Calculated properties

Within DD-PBE0 on HSE06 geometries, a substitutional carbon impurity paired with a hydrogen interstitial defect in diamond-cubic germanium in Fd3̄m (at the measured lattice, charge 0, spin 1/2, about C3v symmetry, nucleus: Ge with 4 Ge at 2.44 to 2.45 Å, 7.74 Å from the atom with the most spin, mean of 3 alike) (remark: the isotropic part lacks core polarization) is found to have an isotropic ⁷³Ge hyperfine coupling a of -4.45 MHz and an axial ⁷³Ge hyperfine coupling b (A∥ = a + 2b) of -0.44 MHz.
A mercury-on-germanium substitution in rutile germanium dioxide (charge +1, spin 1/2, about D2h symmetry, nucleus: Ge with 6 O at 1.86 to 1.94 Å, 3.49 Å from the atom with the most spin, mean of 4 alike) was studied in r²SCAN on HSE06 geometries (remark: the isotropic part lacks core polarization), where its isotropic ⁷³Ge hyperfine coupling a equals 0.40 MHz and its axial ⁷³Ge hyperfine coupling b (A∥ = a + 2b) equals -0.06 MHz.